Calculated properties

We ran HSE06 on r²SCAN geometries on a Zn atom (bonded to 4 O at 1.88 to 2.21 Å) in low-density a-InGaZnO₄ (ρ = 5.24 g/cm³) (defect-free, quenched sample 2) (remark: such values missed their lab check; a learned potential made the glass; the sign means little, as η is near 1) and found that its quadrupole coupling C_Q of ⁶⁷Zn is -32.1 MHz.